Calculated properties

formula & symmetry & case & functional & result \\
\hline
monoclinic Nb$_{2}$RuMo & No. 12 & - & PET-MAD-S 1.6 (machine-learned potential) & lowest optical phonon at the zone centre (negative if imaginary) 96.00 cm⁻¹ \\
hexagonal Zr$_{2}$In & No. 194 & - & PET-OMAD-S (machine-learned potential) & bulk modulus 101 GPa \\
Zr2Ti2CoIrSi4 & C222 & - & BLYP & density of states within about 0.2 eV of the Fermi level 0.782 states/eV per atom; spin polarisation near the Fermi level 3.88 %; largest spin moment on one atom 0.679 μB \\
KGaTe2 & I-42d & - & r²SCAN & lowest optical phonon at the zone centre (negative if imaginary) 34.03 cm⁻¹ \\
AgCuZnSiSe4 & I-4 & +1% biaxial strain in the (100) plane, other dimensions held & PET-MAD-S 1.6 (machine-learned potential) & energy relative to the unstrained cell 1.830 meV/atom; mean in-plane stress, positive in tension 1.270 GPa \\
CdMgS2 & Pmn21 & +2.4% uniaxial strain along [001] & r²SCAN+D3(BJ)-ATM & calculated band gap 2.45 eV \\
rhombohedral Zr$_{2}$PdAl$_{3}$ & No. 166 & - & r²SCAN & energy of formation -0.75 eV/atom \\
K2HOCl & P21/m & +2% uniaxial strain along [001] & r²SCAN & lattice constant a 6.394 Å; lattice constant b 4.170 Å; lattice constant c 8.326 Å; density 2.052 g/cm³; mean distance to the nearest neighbour 2.024 Å; shortest distance from Cl to its first shell of neighbours 2.903 Å \\
Hf2NbSi & P4/mmm & - & HSE06 & density of states within about 0.2 eV of the Fermi level 0.547 states/eV per atom; mean Fermi velocity 4.355 10⁵ m/s \\
RbAgSc2S4 & P-6m2 & - & HLE17 & mean electron mass 1.19 m_e \\
Lu2GaAl2N5 & I-4m2 & - & HSE06 & calculated smallest direct gap 2.953 eV \\
Ru & R-3m & - & GFN1-xTB (tight binding) & lowest optical phonon at the zone centre (negative if imaginary) 105.0 cm⁻¹ \\